Formula & Space group & Theory & Result \\
\hline
FeIrO₆Zn₂ & No. 14 & HSE06 hybrid DFT & computed Eg^dir 1.05 eV \\
In₃Si₂Y₂ & No. 12 & r2SCAN meta-GGA & mean atomic volume 22.3 Å^3/atom \\